Computed values

| Formula | Space group | measured | Method | Remark | Polycrystalline shear wave velocity [km s⁻¹] | Elastic Debye temperature θ<sub>D</sub> [K] |
|---|---|---|---|---|---|---|
| Al1 Ga1 Lu2 N4 | C2/m, monoclinic | - | DFT (PBEsol) | - | 3.231 | 482.9 |
| Al1 As5 Ga1 In3 | Cm, monoclinic | - | r2SCAN meta-GGA | - | 2.583 | 288.6 |
| Mg2 Se3 Si1 Te1 | Cm, monoclinic | - | SevenNet-0 (machine-learned potential) | - | 1.656 | 180.1 |
| Ge3 Pb1 Si3 Sn1 | Pm, monoclinic | - | PET-OMAD-S (machine-learned potential) | - | 2.373 | 270.4 |
| Fe6SiGe2 | P-62m | - | r2SCAN meta-GGA | - | 2.938 | 426.7 |
| Al3 Cu1 Pt1 Ru1 | I4/mmm, tetragonal | - | DFT (PBEsol) | - | 3.229 | 451.8 |
| Mo2 Ti1 | Fmmm, orthorhombic | - | r2SCAN meta-GGA | - | 3.117 | 414.3 |
| MoWB | Cmcm | - | DFT (PBEsol) | - | 3.715 | 536.3 |
| Ba10 Ca1 La1 | I4/mmm, tetragonal | - | HSE06 hybrid DFT | - | 1.175 | 98.42 |
| FeCoB2 | Imm2 | - | DFT (PBEsol) | - | 4.011 | 662.1 |
| C1 Ga2 Mn2 Y1 | P4/mmm, tetragonal | - | HISS | - | 3.314 | 436.4 |
| Cs2 F6 Ga1 Rb1 | C2/m, monoclinic | - | PET-MAD-S 1.6+D3(BJ) (machine-learned potential) | - | 1.929 | 241.3 |
| C1 Hf1 Zr5 | Cm, monoclinic | - | PET-MAD-S 1.6 (machine-learned potential) | - | 2.684 | 321.2 |
| CsI | Fm-3m | CsI (CsCl type, Pm-3m): transverse speed of sound = 1.276 km/s (286 K, Hill average from single-crystal constants, ultrasonic pulse); CsI (Pm-3m): Debye temperature = 102 K (from measurements near half the Debye temperature) | r2SCAN meta-GGA | - | 1.094 | 93.45 |
| Ag1 Gd1 O1 | P4/nmm, tetragonal | - | HISS | - | 1.920 | 237.8 |
| Bi1 O6 Ra2 Y1 | C2/m, monoclinic | - | r2SCAN meta-GGA | doubtful | 2.984 | 388.2 |